Simulation summary

YMn2B2 (I4/mmm), (100) surface, 3.4 Å film
functional: LDA
net moment: 1.07 μB per atom

Li2UN2 (P-3m1), (11-20) surface, 3.4 Å film
functional: HSEsol
remark: doubtful: it includes the strain energy of another functional's geometry
surface energy: 1.07 J/m²

orthorhombic Sc5Bi (010) (No. 65), thickness t = 7.0 Å
functional: GGA-PBEsol
density of states within about 0.2 eV of the Fermi level: 2.819 states/eV per atom

tetragonal Hf2PdCu (110) (No. 123), thickness t = 9.2 Å
functional: r²SCAN+SOC
work function: 4.07 eV

Ti3NbRu4 (P4/mmm), (110) surface, 10.8 Å film
functional: HSE
work function: 4.60 eV

hexagonal Sc4GeN3 (No. 194), Sn dopant on a Ge site, 25% Sn doping
functional: GAM
density of states within about 0.4 eV of the Fermi level: 0.205 states/eV per atom

YSi3 (I4/mmm), Ti substituting for Y (17-fold site), 1 in 8
functional: r²SCAN
lattice constant a: 7.178 Å
lattice constant c: 10.70 Å
mean distance from the doped site to its 17 nearest neighbours: 3.183 Å
change in volume per atom: -2.366 %

monoclinic CuHgCo2S4 (No. 10)
functional: BEEF-vdW
remark: doubtful: it includes the strain energy of another functional's geometry
energy of mixing from HgCoS2 and CuCoS2 in the R-3m structure: 33.21 meV/atom

cubic W3Au (No. 223)
functional: HSE12
density of states within about 0.4 eV of the Fermi level: 0.487 states/eV per atom

orthorhombic Ag12In3Au (No. 42)
functional: HSE
density of states within about 0.4 eV of the Fermi level: 0.248 states/eV per atom

tetragonal Pt8Te (No. 139), neutral missing Pt atom (next to 11 Pt and 1 Te), Pt-rich case, periodic cell with 27 atoms
functional: r²SCAN
defect formation energy: 0.47 eV

AuAl (P4/nmm), (110) surface, 10.0 Å film
functional: rMS-RPBEl
remark: doubtful: it includes the strain energy of another functional's geometry
surface energy: 0.54 J/m²

MnPd4 (I4/m)
functional: LDA
remark: not the ground state
net moment: 0.94 μB per atom

Ni4AuS8 (F-43m), In substituting for Au, 1 in 4
functional: vdW-DF-cx
density of states within about 0.4 eV of the Fermi level: 0.592 states/eV per atom

trigonal V4Cr2Mn3 (No. 164)
functional: PET-OMat-S (machine-learned potential)
remark: without LO-TO splitting
top optical phonon: 314 cm⁻¹

rhombohedral BaMgAuZn (11-20) (No. 160), thickness t = 4.7 Å
functional: r²SCAN
work function: 2.54 eV